DFT results

monoclinic BiSb₃SeTe₅ (#8), V_Te⁰ center (site 4 of 5), 30-atom simulation cell, with respect to the elemental phases by PET-MAD-S 1.6+D3(BJ) (machine-learned potential) -> ΔEf 1.90 eV
orthorhombic Pd₂SiGe (#26), (010) facet, film thickness 18.5 Å by LDA -> work function φ 4.48 eV
trigonal Al₆N₅P (#156), Hᵢ⁰ center, 36-atom host supercell by revPBE (remark: doubtful) -> DOS within ~0.4 eV of EF 0.087 states/eV per atom
Hf2GeSi3 (C2) by GGA-PBEsol -> minimum nearest-neighbour distance 2.621 Å